Mo (100) [Im-3m]/LiCl (100) [Fm-3m] stack; r²SCAN+rVV10 with HSE06 band edges (remark: this method failed a lab check: a barrier's change between two metals on one substrate); electron injection barrier 2.72 eV; hole injection barrier 5.17 eV
film of ZrSi2 on BeTe (001); r²SCAN with HSE06 band edges (remark: this method failed a lab check: a barrier's change between two contacts on one III–V crystal; this method failed a lab check: a barrier's change between two nitrides or other such compounds on Si or Ge); electron injection barrier 1.43 eV; hole injection barrier 0.978 eV